Computed values

| formula | space group | system | theory | remark | substitution energy [eV] |
|---|---|---|---|---|---|
| orthorhombic perovskite LaGaO3 | - | point defect Sc_La, 1 in 8 | LDA | doubtful: it includes the strain energy of another functional's geometry | 1.06 |
| Mg3V2O8 | Cmce | point defect Se_O (site 1 of 3), 1 in 16 | GGA-PBEsol | - | 5.15 |
| tetradymite-type Sb2SeTe2 | R-3m | point defect Si_Te, 1 in 14 | LAK | doubtful: it includes the strain energy of another functional's geometry | 2.24 |
| LaPd4Se2 | P42/mnm | Ba substituting for La, 1 in 4 | PET-MAD-S 1.6 (machine-learned potential) | - | 0.71 |
| B2 NiAl | Pm-3m | point defect Ir_Al, 1 in 16 | MACE-MPA-0 (machine-learned potential) | - | 1.17 |
| PtSSe | R-3m | Rh substituting for Pt, 1 in 8 | PET-OMat-S (machine-learned potential) | doubtful: it includes the strain energy of another functional's geometry | 0.02 |
| Nb2Pd | P4/nmm | point defect Cu_Pd, 1 in 8 | r²SCAN | - | 0.75 |
| RuRh2Al3 | P4/mmm | point defect In_Al (8-fold site), 1 in 12 | GAM | doubtful: it includes the strain energy of another functional's geometry | 1.60 |
| Zr4NiGa | I422 | point defect Mn_Ni, 1 in 4 | MACE-MPA-0 (machine-learned potential) | - | 0.92 |
| Ti4TaN4 | I4/m | point defect Hf_Ti, 1 in 16 | SCAN+rVV10 | doubtful: it includes the strain energy of another functional's geometry | 0.28 |
| La2AsSe | Pmmn | point defect Sb_As, 1 in 8 | SevenNet-0 (machine-learned potential) | - | 0.91 |
| Si8CGe7 | Pm | point defect Sn_Si (site 3 of 8), 1 in 16 | MACE-MPA-0 (machine-learned potential) | - | 0.56 |
| K2PbHgCl6 | R3 | point defect Sr_K (site 2 of 2), 1 in 6 | LDA | doubtful: it includes the strain energy of another functional's geometry | -0.53 |
| TiNbCAs | P-3m1 | point defect N_C (next to 6 Nb), 1 in 8 | r2SCAN+SOC | - | -0.53 |
| SrRuNiSi2 | I-4m2 | point defect Cu_Ni, 1 in 5 | r²SCAN | - | 0.95 |
| TaAu4 | C2/m | point defect Cr_Ta, 1 in 6 | HSE | doubtful: it includes the strain energy of another functional's geometry | -1.43 |
| CuAu-type NbIr | - | point defect Sb_Ir, 1 in 16 | MACE-MPA-0 (machine-learned potential) | - | 1.43 |
| ordered Cd0.25Zn0.75O | Pmn21 | point defect Cu_Cd, 1 in 4 | GGA-PBEsol | - | 1.83 |
| Rh2Pd | P-3m1 | point defect Au_Pd, 1 in 9 | LDA | doubtful: it includes the strain energy of another functional's geometry | 0.23 |
| InGa4As2Sb3 | Cm | Se substituting for Sb (next to 4 Ga), 1 in 9 | MACE-MPA-0 (machine-learned potential) | - | -0.34 |
| TaSi2 | P3212 | Lu substituting for Ta, 1 in 9 | GGA-PBEsol | - | 0.62 |
| ZnGeSn2O6 | R3 | point defect In_Ge, 1 in 4 | r2SCAN+SOC | - | -1.96 |
| Mg2Ga | P-62m | point defect Ca_Mg (13-fold site), 1 in 18 | r2SCAN+rVV10 | - | -0.67 |
| WC-type ZrTe | - | vanadium dopant on a Zr site, 1 in 18 | r²SCAN | doubtful | 2.13 |